Computed values

BaAu2In [R-3m], Sr substituting for Ba, 1 in 8 by PBEsol → ΔE_sub 0.05 eV
Mo3S3SeTe2 [Cm], freestanding sheet, 2 layers by LDA (remark: doubtful) → electron effective mass 0.71 m0
CsTl2NbTe4 [I-42m], (100) surface, 8.2 Å film by HISS → calculated lowest direct bandgap 2.325 eV
(100) BaZnAlSi2 surface [I-4m2], 8.9 Å film by MACE-MPA-0 (machine-learned potential) → surface energy γ 0.67 J/m2
NbMn2S6 [C2/m], sheet, 2 layers by r2SCAN+D3(BJ) → cleavage energy Ecl 0.40 J/m2
(101) Rh5Zn surface [P4/mmm], 10.5 Å film by HSE12s → work function Φ 4.60 eV
MgCu2SnS4 [I-42m], Ag substituting for Cu, 25% Ag by HSE06 → calculated widest DOS gap near the Fermi level EF 1.545 eV, calculated HOMO-LUMO gap 1.545 eV; vs lab value: undoped MgCu2SnS4 (I-42m): band gap = 1.6 eV
Sc3Si5 [P31m], gallium substitutional on silicon (Ga_{Si}) (6-fold site), 1 in 15 by r2SCAN → average DOS within approximately ±0.4 eV of the Fermi level 0.324 states/eV per atom